With r2SCAN+U, we obtain for Cr₃WO₆ [R3, no. 146] a mass density of 7.04 g/cm^3 and an energy above the lowest-energy combination of other phases of 83 meV/atom.
Calculations on ThSnOS2 [Cmcm] with r2SCAN+rVV10 yield a mass density of 7.10 g/cm^3 and an E_coh of 5.98 eV/atom.
With DFT (r2SCAN), we obtain for Cu5ZnO8 [I-4m2] a mass density of 6.06 g/cm^3 and an E_coh of 3.90 eV/atom.
With DFT (r2SCAN), we obtain for LiZnAlF6 [P-31c] a mass density of 3.95 g/cm^3 and an E_coh of 4.62 eV/atom.
Calculations on MoTcFeB₂ [Cmmm, no. 65] with DFT (r2SCAN) yield a mass density of 8.74 g/cm^3, an E_coh of 6.19 eV/atom and an electronic density of states at the Fermi level N(EF) of 0.377 per eV per atom.
Calculations on CsRb₂LuTa₂O₈ [P-3m1, no. 164] with DFT (r2SCAN) yield a mass density of 6.04 g/cm^3 and an E_coh of 6.10 eV/atom.
Calculations on Zr₃Ru₃SiAs₂ [P-62m, no. 189] with DFT (r2SCAN) yield a mass density of 8.61 g/cm^3, an E_coh of 6.18 eV/atom and an electronic density of states at the Fermi level N(EF) of 0.57 per eV per atom.
Calculations on DyBO₃ [C2/c, no. 15] with r2SCAN+rVV10 yield a mass density of 6.83 g/cm^3 and an energy above the lowest-energy combination of other phases of -66 meV/atom. When DyBO3 (L-DyBO3 (vaterite-type, L-YBO3 structure)) is measured, the density is 6.68 g/cm³.
With r2SCAN+U, we obtain for V₂B₂O₅ [P2₁, no. 4] a mass density of 3.72 g/cm^3.
Calculations on KBaNbSe4 [P21/m] with DFT (PBE) yield a mass density of 3.98 g/cm^3, an energy above the lowest-energy combination of other phases of -28 meV/atom and an E_coh of 4.20 eV/atom.
Calculations on LiLa₂TaO₆ [P2₁/c, no. 14] with DFT (r2SCAN) yield a mass density of 7.21 g/cm^3, an energy above the lowest-energy combination of other phases of 3 meV/atom and an E_coh of 6.84 eV/atom.
With DFT (r2SCAN), we obtain for Yb₂ZrS₄ [C2/m, no. 12] a mass density of 5.83 g/cm^3 and an E_coh of 5.25 eV/atom.
Calculations on HgIn₂Se₄ [P3m1, no. 156] with r2SCAN+rVV10 yield a mass density of 6.32 g/cm^3, an energy above the lowest-energy combination of other phases of 77 meV/atom, an E_coh of 2.90 eV/atom and an electronic density of states at the Fermi level N(EF) of 0.06 per eV per atom. In experiments on HgIn2Se4 (defect chalcopyrite, I-4), the density is 6.3 g/cm³.
Calculations on GdF₃ [Pnma, no. 62] with DFT (r2SCAN) yield a mass density of 7.08 g/cm^3, an energy above the lowest-energy combination of other phases of -1056 meV/atom and an E_coh of 6.08 eV/atom. As measured, it has a density of 7.05 g/cm³.
With r2SCAN+U+rVV10, we obtain for CsVF4 [P4/mmm] a mass density of 4.32 g/cm^3 and an energy above the lowest-energy combination of other phases of 14 meV/atom.
Calculations on MnNi₄Ge [C2/m, no. 12] with r2SCAN+rVV10 yield a mass density of 8.93 g/cm^3, an E_coh of 4.73 eV/atom and an electronic density of states at the Fermi level N(EF) of 0.569 per eV per atom.